InGaZnO4 (amorphous, low density, 5.24 g/cm³), O atom (bonded to 1 In, 1 Ga and 2 Zn; 3.48 Å from the defect) at interstitial H (charge +1; as a hydroxyl; nearest metals Ga at 2.5 Å, Ga at 2.6 Å, Zn at 2.6 Å, In at 2.7 Å and Ga at 2.9 Å)
functional: LAK on r2SCAN geometries
remark: such values missed their lab check; a learned potential made the glass; the sign means little, as η is near 1
¹⁷O NMR quadrupolar coupling parameter C_Q: 3.04 MHz